decomposition of adsorbed CH3NCH to adsorbed CH3N and adsorbed CH on Al/Rh-terminated RhAl(110) | RPBE//rev-vdW-DF2 (remark: not checked against measurements) | reaction energy E_rxn, non-interacting separate adsorbates 0.61 eV
clean TiN (100) facet, reaction Mo(NMe2)4 → C8H23MoN4* + H* (by C-H scission, on the surface's metal atoms; Mo(NMe2)4 = tetrakis(dimethylamido)molybdenum) at a full inhibitor layer of aniline (bound by aniline → C6H6N* + ½ H2; 4.5 per nm²), 1.78 nm² surface unit cell, gas-phase pressure of 10 Pa | transition-state theory on optB88-vdW//r2SCAN+rVV10 (remark: not checked against measurements; from a constrained structure, not a true saddle; its electronic state is in doubt; the final products' energy is unknown; the inhibitors move aside, over an unknown barrier; with estimated vibrations) | log10(net TOF / s⁻¹) at 150 °C, without competing reactions -48.0 | log10(net TOF / s⁻¹) at 250 °C, without competing reactions -40.1 | log10(net TOF / s⁻¹) at 350 °C, without competing reactions -34.7
single Cu-for-Si substitution 0.6 Å under the mixed Co–Si termination of CoSi(100) | rev-vdW-DF2 (remark: this method missed its lab check on pure metals; the clean slab may be magnetic) | Cu_Si defect formation energy with chemical potentials from solid Cu and solid Si 1.58 eV
p(2×2)-O/Ir(111) (0.25 ML, fcc hollow), surface Ir atom (bonded to H and 9 Ir; 1.2 Å below the adsorbate-free surface's top heavy atom) beside intact adsorbed C2H6, surface coverage 0.98 nm⁻² | r2SCAN+rVV10 | bond distance R(Ir–H) 2.00 Å | shortest Ir–Ir bond length 2.70 Å | largest bond length d(Ir–Ir) 2.72 Å
H2PO4⁻-assisted hydrolysis of the Si–O bond in Si(OH)2F-OSiH3 (SiO2 cluster model) in aqueous solution, 3 added explicit waters, c(etchant) = 1 mol/L, along the associative path | LC-ωPBE-D3(BJ)/SMD//B3LYP-D4 (remark: this method missed its lab check) | Gibbs free energy barrier at 25 °C (largest rise from the reactants or any preceding minimum) 53.3 kJ mol⁻¹ | log10 of the pseudo-first-order Eyring rate constant per bond in s⁻¹ at 25 °C and 1 mol/L etchant 3.5
tmeda adsorbed on Co(0001), tmeda: tetramethylethylenediamine | r2SCAN+rVV10//rev-vdW-DF2 (remark: the same calculation in rev-vdW-DF2 missed its lab check on binding energies) | ΔG_ads (harmonic approximation, 200 °C, 10 Pa) -0.29 eV | ΔG_ads (harmonic approximation, 300 °C, 10 Pa) 0.01 eV | ΔG_ads (harmonic approximation, 400 °C, 10 Pa) 0.31 eV
Zr-O bond breaking by H2O in the water-solvated Zr(OH)2F-OZr(OH)3 cluster model of ZrO2, hydrolyzed in pure water, 3 more waters included explicitly | ωB97M-V/SMD//B3LYP-D4 (remark: this method missed its lab check; includes the metal's uptake of water; the metal may hold too few waters; forms with a further bridge, which can be much lower, were left out) | Gibbs free energy of association of the separated reactants into the reactant complex at 25 °C -93.9 kJ mol⁻¹ | free energy barrier to Zr–O bond breaking measured from the isolated reactants at 25 °C -36.9 kJ mol⁻¹ | G_rel of the product complex (25 °C, reference: infinitely separated reactants) -57.4 kJ mol⁻¹
cubic boron arsenide (F-43m), (110) antiphase boundary, after in-plane rigid-body translation from the ideal structure, repeat period 30 Å | r²SCAN (remark: not checked against measurements) | computed bandgap narrowing 0.326 eV | valence band maximum relative to that of the perfect crystal 0.033 eV | conduction-band-edge shift with respect to the defect-free crystal, ΔE_CBM -0.293 eV
peracetic acid-mediated oxidation of the Ge–H bond of GeH(SiH3)(OH)-H (a molecular model of SiGe) in water, 3 additional explicit water molecules, 1 M etchant, single-step oxidation | ωB97M-V/SMD//B3LYP-D4 (remark: this method missed its lab check; B3LYP-D4 and ωB97M-V disagree, so the saddle may be misplaced; probably too high, as this functional overestimates saddles with a long O-O bond; ωB97M-V's barriers for Ge and SiGe are far above those from measured etch rates) | Gibbs free energy barrier at 25 °C (largest rise from the reactants or any preceding minimum) 124.1 kJ mol⁻¹ | log10 of the pseudo-first-order Eyring rate constant per bond in s⁻¹ at 25 °C and 1 mol/L etchant -8.9 | Eyring log(k2/M⁻¹ s⁻¹) per bond at 25 °C and infinite dilution -8.9
gas-phase protolysis Mo(CH2CHCH2)Cp(CO)2 + HI → Mo(CH2CHCH2)I(CO)2 + CpH | PW6B95-D3(BJ)//ωB97X-D3(BJ) (remark: the same calculation in ωB97M-V missed its lab check on activation energies; DFT didn't confirm the whole path; the saddle lies below the separated products; part of the path wasn't followed, so the barrier may be higher) | 298 K enthalpy of the transition structure on the singlet PES relative to infinitely separated reactants 81.8 kJ mol⁻¹
the aqueous cleavage of the Si-Si bond of Si(SiH3)2(OH)-SiH3 (a cluster model of silicon) by F⁻, 1 further explicit water, etchant at 1 mol/L, associative path | ωB97M-V/C-PCM//B3LYP-D4 (remark: this method missed its lab check; the change with temperature is unreliable; B3LYP-D4 and ωB97M-V disagree, so the saddle may be misplaced; with so few waters the separated reactants lie too high, so the etchant seems too reactive) | log10 of the pseudo-first-order Eyring rate constant per bond in s⁻¹ at 80 °C and 1 mol/L etchant 9.0
surface reaction MoN(PF3)(ads) → Mo(PF3)(ads) + N(ads) on the Mo/N termination of β-Mo2N(001) | r2SCAN+rVV10//rev-vdW-DF2 (remark: this method puts whole depositions too far uphill) | reaction energy E_rxn, non-interacting separate adsorbates 0.53 eV
P21/c Hf0.5Zr0.5O2 with 25% of the cations replaced by Ge, cell and ions relaxed to zero stress, single Hf12Zr12Ge8O64 SQS cell | r2SCAN+rVV10 (remark: the monoclinic phase is strongly distorted) | average effective coordination number of Ge 5.4 | average bond distance of Ge to its bonded neighbors 1.899 Å | average effective coordination number of Hf 6.1 | average bond distance of Hf to its bonded neighbors 2.096 Å | average effective coordination number of Zr 6.0 | average bond distance of Zr to its bonded neighbors 2.105 Å
tetragonal barium titanate, Mg interstitial defect | r2SCAN with HSE06 band edges + a hydrogenic model with r2SCAN's band mass (remark: the perfect host is probably unstable at 0 K; a lower state may be missing; the host's gap is unsure) | (2+/1+) thermodynamic transition level above the valence band edge 3.30 eV | (2+/1+) thermodynamic transition level below the conduction band edge 0.00 eV | (1+/0) thermodynamic transition level above the valence band edge 3.31 eV | donor ionization energy (1+/0) 0.00 eV
fluorite-type cobalt disilicide (Fm-3m), B-on-Si substitution | GGA-PBEsol (remark: not checked against measurements) | trace of the relaxation volume tensor -5.6 Å³ | biaxial strain coefficient of the formation energy, (001) plane, tensile strain positive 53 meV/% | ∂E_form/∂ε for [100] uniaxial loading with free lateral relaxation, tensile strain positive 16 meV/%
a free-standing (100) film of 8 cation layers cut from anatase (I41/amd) TiO2, in-plane lattice relaxed, with areas as cut, bare | one-shot HSE06 on r2SCAN+rVV10 orbitals and geometries (remark: not checked against measurements) | E_surf (mean of both faces) 0.67 J/m²